Compound  Space group  System  Method  Remark  Surface energy per unit area [J m-2]
Zr3Si2  P4/mbm  (301) surface  DFT (r2SCAN)  -  2.16
BiInTe2  R-3m  (10-17) surface  r2SCAN+rVV10  -  0.38
MoCr2C (001) surface  Cmcm, #63  non-spin-polarized  DFT (r2SCAN)  -  3.47
VMnCoGa (110) surface  F-43m, #216  -  DFT (r2SCAN)  -  1.88
ScHf6N (11-1) surface  C2/c, #15  -  DFT (r2SCAN)  -  2.05
Pd3Ag2S  P4132  (100) surface  DFT (r2SCAN)  -  0.98
Sr2GdMoO6 (10-1) surface  P2_1/c, #14  -  DFT (r2SCAN)  perhaps lowered by a distortion  1.03
CaLaGa3O7  Cmm2  (100) surface  DFT (r2SCAN)  -  1.62
Rb2PdSe2 (011) surface  Immm, #71  -  r2SCAN+rVV10  -  0.37
AgCuZnSiTe4 (032) surface  Pc, #7  -  DFT (r2SCAN)  may be polar  0.30
NbBe8Sn7As16 (112) surface  I-4, #82  -  DFT (r2SCAN)  -  0.85
Li2GeN2 (112) surface  I-42d, #122  -  DFT (r2SCAN)  may be polar  1.63
Y3Rh2In3 (21-30) surface  P-62m, #189  -  DFT (r2SCAN)  -  1.20
InSbS (100) surface  C2/m, #12  -  r2SCAN+rVV10  -  0.16
Li2CdSnS4  Pmn21  (010) surface  r2SCAN+rVV10  -  0.34
Rb3V5O14 (2-1-11) surface  P31m, #157  -  DFT (r2SCAN)  -  0.61
Na2CdTe2  Ibam  (211) surface  DFT (r2SCAN)  -  0.27
ZrCuSi (010) surface  Pnma, #62  -  DFT (r2SCAN)  -  2.12
Sc2Ni3Ir (01-12) surface  R-3m, #166  non-spin-polarized  DFT (r2SCAN)  -  2.10
V3AsTe3 (23-51) surface  P6_3/m, #176  -  DFT (r2SCAN)  -  0.69
EuSbO4 (012) surface  P2_1/c, #14  -  r2SCAN+rVV10  -  1.37
Cu2HgSnTe2S2 (001) surface  C2, #5  -  DFT (r2SCAN)  -  0.36
RbTb2Ag3Te5 (011) surface  Cmcm, #63  -  r2SCAN+rVV10  -  0.47
Ti3P-type Nb3Si  P42/n  (130) surface  r2SCAN+rVV10  -  2.73
CaFe4B4 (100) surface  P4_2/n, #86  -  DFT (r2SCAN)  -  2.00
Y3Mg (10-10) surface  P6_3/mmc, #194  -  DFT (r2SCAN)  -  0.94
Ag2ZnGa  Pmm2  (110) surface  DFT (r2SCAN)  -  0.60
Lu2Rh9B6  P6/mmm  (11-21) surface  DFT (r2SCAN)  -  2.08
Lu2Se  P63/mmc  (10-10) surface  DFT (r2SCAN)  -  0.89
CaCo2Si2  I4/mmm  (105) surface, no spin  r2SCAN+rVV10  -  1.85
Zn3Te2Se (130) surface  Imm2, #44  -  DFT (r2SCAN)  -  0.47
ZnC4H2O4·2H2O (131) surface  Cc, #9  -  r2SCAN+rVV10  may be polar  0.47